Relaxed structures from a DFT study of W at the Σ9 (114)[1-10] symmetric tilt grain boundary in fcc Ir

They can include metastable forms and reference structures, such as a clean host or a free molecule. Learned potentials proposed many of the starting structures, and made any amorphous part.

A bicrystal and its third vector (Ir199W), relaxed in r2SCAN:
200
Lattice="10.8752 0 0 5.4376 11.5349 0.016 0 0.0323 23.2793" pbc="T T T"
Ir 3.399 4.559 0.55
Ir 8.837 4.559 0.55
Ir 4.759 9.442 0.517
Ir 7.477 9.442 0.517
Ir 10.196 9.438 0.518
Ir 12.915 9.438 0.518
Ir 6.118 4.562 0.555
Ir 11.556 4.556 0.551
Ir 0.68 0.218 0.772
Ir 3.399 0.218 0.773
Ir 6.118 0.217 0.773
Ir 8.836 0.218 0.773
Ir 6.118 7.225 1.709
Ir 8.836 7.223 1.707
Ir 11.556 7.223 1.706
Ir 14.275 7.223 1.707
Ir 2.041 2.494 1.794
Ir 4.759 2.49 1.793
Ir 7.477 2.49 1.793
Ir 10.195 2.494 1.795
Ir 6.118 9.695 2.726
Ir 8.838 9.692 2.727
Ir 11.556 9.691 2.727
Ir 14.273 9.692 2.727
Ir 4.758 5.168 2.867
Ir 7.478 5.168 2.867
Ir 10.196 5.171 2.869
Ir 12.915 5.171 2.869
Ir 0.68 0.714 3.384
Ir 3.4 0.71 3.39
Ir 6.118 0.713 3.39
Ir 8.836 0.71 3.39
Ir 4.757 7.767 3.961
Ir 7.479 7.767 3.961
Ir 10.197 7.762 3.96
Ir 12.914 7.762 3.96
Ir 3.401 3.26 4.182
Ir 6.118 3.263 4.189
Ir 8.835 3.26 4.182
Ir 11.556 3.263 4.184
Ir 7.477 10.38 4.895
Ir 10.197 10.377 4.899
Ir 12.914 10.377 4.899
Ir 15.634 10.38 4.895
Ir 3.4 5.829 5.185
Ir 6.118 5.828 5.186
Ir 8.836 5.829 5.185
Ir 11.556 5.827 5.198
Ir 2.038 1.365 5.627
Ir 4.76 1.362 5.637
Ir 7.476 1.362 5.637
Ir 10.198 1.365 5.627
Ir 6.118 8.441 6.204
Ir 8.829 8.437 6.19
Ir 11.556 8.442 6.21
Ir 14.282 8.437 6.19
Ir 2.045 3.888 6.457
Ir 4.76 3.888 6.465
Ir 7.476 3.888 6.465
Ir 10.191 3.888 6.457
Ir 6.118 10.977 7.154
Ir 8.84 10.978 7.157
Ir 11.556 10.967 7.157
Ir 14.271 10.978 7.157
Ir 4.757 6.516 7.469
Ir 7.479 6.516 7.469
Ir 10.202 6.517 7.477
Ir 12.909 6.517 7.477
Ir 6.118 1.931 7.939
Ir 11.556 1.945 7.922
Ir 3.387 1.973 7.904
Ir 8.849 1.973 7.904
Ir 4.756 9.052 8.506
Ir 7.48 9.052 8.506
Ir 10.205 9.06 8.531
Ir 12.906 9.06 8.531
Ir 11.556 4.547 8.621
Ir 3.399 4.585 8.638
Ir 6.118 4.574 8.638
Ir 8.837 4.585 8.638
Ir 2.048 0.077 9.477
Ir 4.779 0.065 9.507
Ir 7.457 0.065 9.507
Ir 10.188 0.077 9.477
Ir 3.401 7.106 9.767
Ir 6.118 7.113 9.776
Ir 8.836 7.106 9.767
Ir 11.556 7.125 9.783
Ir 2.04 2.753 10.031
Ir 4.757 2.751 10.033
Ir 7.479 2.751 10.033
Ir 10.196 2.752 10.031
Ir 6.118 9.642 10.795
W 11.555 9.58 10.841
Ir 8.827 9.652 10.785
Ir 14.284 9.652 10.785
Ir 3.395 4.908 11.193
Ir 6.118 4.902 11.192
Ir 8.84 4.908 11.193
Ir 11.556 4.912 11.188
Ir 10.199 7.169 12.12
Ir 12.912 7.169 12.12
Ir 3.401 2.103 12.158
Ir 6.118 2.074 12.159
Ir 8.835 2.103 12.158
Ir 11.556 2.106 12.159
Ir 4.76 7.097 12.15
Ir 7.475 7.097 12.15
Ir 7.473 11.342 12.373
Ir 10.19 11.309 12.374
Ir 12.921 11.309 12.374
Ir 15.638 11.342 12.373
Ir 10.199 4.348 13.335
Ir 12.912 4.347 13.335
Ir 4.757 4.357 13.337
Ir 7.479 4.357 13.337
Ir 6.118 9.111 13.486
Ir 8.833 9.103 13.502
Ir 14.278 9.103 13.502
Ir 11.556 9.155 13.466
Ir 2.041 1.898 14.368
Ir 4.76 1.909 14.373
Ir 7.476 1.909 14.373
Ir 10.195 1.898 14.368
Ir 3.394 6.423 14.476
Ir 6.118 6.42 14.485
Ir 8.842 6.423 14.476
Ir 11.556 6.42 14.471
Ir 7.479 10.897 15.028
Ir 10.196 10.899 15.04
Ir 12.915 10.899 15.04
Ir 15.632 10.897 15.028
Ir 3.399 3.834 15.594
Ir 6.118 3.843 15.597
Ir 8.837 3.834 15.594
Ir 11.556 3.832 15.595
Ir 4.758 8.33 15.821
Ir 7.477 8.33 15.821
Ir 10.193 8.323 15.828
Ir 12.918 8.323 15.828
Ir 0.68 1.229 16.539
Ir 3.399 1.224 16.536
Ir 6.118 1.222 16.536
Ir 8.837 1.224 16.536
Ir 4.757 5.764 16.82
Ir 7.479 5.764 16.82
Ir 10.197 5.766 16.816
Ir 12.914 5.766 16.816
Ir 6.118 10.233 17.264
Ir 8.836 10.231 17.268
Ir 11.556 10.228 17.271
Ir 14.275 10.231 17.268
Ir 2.04 3.163 17.852
Ir 4.758 3.162 17.851
Ir 7.478 3.162 17.851
Ir 10.196 3.163 17.852
Ir 6.118 7.704 18.1
Ir 8.835 7.703 18.102
Ir 11.556 7.704 18.103
Ir 14.276 7.703 18.102
Ir 2.039 0.631 18.781
Ir 4.758 0.632 18.782
Ir 7.478 0.632 18.782
Ir 10.197 0.631 18.781
Ir 3.398 5.09 19.113
Ir 6.118 5.091 19.108
Ir 8.838 5.09 19.113
Ir 11.556 5.091 19.11
Ir 4.759 9.647 19.545
Ir 7.477 9.647 19.545
Ir 10.196 9.648 19.545
Ir 12.915 9.648 19.545
Ir 3.399 2.559 20.156
Ir 6.118 2.561 20.155
Ir 8.837 2.559 20.156
Ir 11.556 2.56 20.155
Ir 4.759 7.02 20.276
Ir 7.477 7.02 20.276
Ir 10.196 7.017 20.278
Ir 12.915 7.017 20.278
Ir 6.118 11.509 21.091
Ir 8.836 11.507 21.091
Ir 11.555 11.507 21.089
Ir 14.275 11.507 21.091
Ir 4.759 4.478 21.46
Ir 7.477 4.478 21.46
Ir 10.196 4.48 21.46
Ir 12.915 4.48 21.46
Ir 6.118 8.867 21.662
Ir 8.837 8.867 21.661
Ir 11.556 8.868 21.661
Ir 14.274 8.867 21.661
Ir 2.039 1.903 22.41
Ir 4.759 1.901 22.409
Ir 7.477 1.901 22.409
Ir 10.197 1.903 22.41
Ir 4.759 6.754 22.823
Ir 7.477 6.754 22.823
Ir 10.197 6.757 22.825
Ir 12.914 6.757 22.825
